Q: What does r2SCAN give for CaCo3Cu5 in Imm2?
A: The net moment is 0.6 μB per atom.

Q: What does r2SCAN give for trigonal Ga2TiO2 in P-3m1?
A: The energy of formation is -1.8 eV per atom.